According to HSE06 (partly with r2SCAN force constants) + T-matrix and Boltzmann transport, Ni on Ga's site in beta-Ga2O3 (C2/m) (octahedral Ga site, charge +1, no free-carrier scattering, 1e20 defects/cm³) (remark: the same calculation in r2SCAN missed its lab check on dopants that give free carriers; the defect's scattering is probably a little low; the change in the bonds probably reaches beyond the atoms calculated; the longest shear waves are probably too slow) has a mean defect-induced phonon scattering rate at 1 THz of 0.11 ns⁻¹. At the r2SCAN + T-matrix and Boltzmann transport level, the aluminum interstitial (Al_{i}) in BN (#216) (charge +1, no free-carrier scattering, 1e20 defects/cm³) (remark: this method missed its lab check on dopants that give free carriers; the defect's scattering is probably a little low) shows a mean defect-induced phonon scattering rate at 3 THz of 4.7 ns⁻¹, a mean defect-induced phonon scattering rate at 4 THz of 27 ns⁻¹, a mean defect-induced phonon scattering rate at 6 THz of 480 ns⁻¹, a mean defect-induced phonon scattering rate at 8 THz of 310 ns⁻¹, a mean defect-induced phonon scattering rate at 12 THz of 320 ns⁻¹ and a mean defect-induced phonon scattering rate at 16 THz of 230 ns⁻¹. According to HSE06 (partly with r2SCAN force constants) + T-matrix and Boltzmann transport, an arsenic-on-oxygen substitution (As_{O}) in wurtzite BeO (#186) (neutral, 1 unpaired electron, 1e20 defects/cm³) (remark: the same calculation in r2SCAN missed its lab check; leaves out scattering by the defect's spin or reorientation; from a small supercell, whose images affect the defect strongly) has a mean defect-induced phonon scattering rate at 3 THz of 12 ns⁻¹, a mean defect-induced phonon scattering rate at 4 THz of 200 ns⁻¹, a mean defect-induced phonon scattering rate at 6 THz of 280 ns⁻¹, a mean defect-induced phonon scattering rate at 8 THz of 180 ns⁻¹, a mean defect-induced phonon scattering rate at 12 THz of 150 ns⁻¹ and a mean defect-induced phonon scattering rate at 16 THz of 170 ns⁻¹.